Crystal; Method; Remark; Reaction energy (each species adsorbed separately) [eV]
CO₂* → CO* + O* on Ru(101̄5); rev-vdW-DF2; not checked against measurements; -0.99